Simulation summary

## magnesium beryllium oxide MgBe$_{3}$O$_{4}$ (Cm, #8), (010) face, film thickness 5.7 Å
PBE0@PBE results
calculated bandgap: 6.48 eV

## HfSi3O8 (C2)
PBEsol results
remark: doubtful
lattice constant a: 7.523 Å
b-axis lattice constant: 7.592 Å
c lattice constant: 7.531 Å

## ordered PtS$_{0.75}$Se$_{1.25}$ (P3m1, #156), I$_{\mathrm{S}}$ defect (site 1 of 3), 1 in every 9 substituted
rev-vdW-DF2 results
substitution energy: 0.79 eV

## CuAg$_{2}$TaS$_{2}$Te$_{2}$ (Cmm2, #35)
PBE results
E$_{f}$: -0.42 eV atom⁻¹

## ordered WS$_{1.5}$Se$_{0.5}$ (P2$_{1}$/m, #11), 2D sheet, layer number N = 1
PBE+D3(BJ) results
remark: doubtful
electron affinity χ: 3.48 eV

## LuSe (lutetium monoselenide), (110)-oriented film, slab thickness of about 10 Å
PBEsol results
mean density of states in a window of roughly ±0.2 eV centred on E$_{F}$: 0.736 states/eV per atom

## WSSe (R3m, #160), 2D sheet, layer number N = 1
rVV10 results
remark: doubtful
electron affinity χ: 3.38 eV

## LaGe$_{2}$NbO$_{8}$ (I-4m2, #119)
WC results
average electron effective mass: 2.40 m₀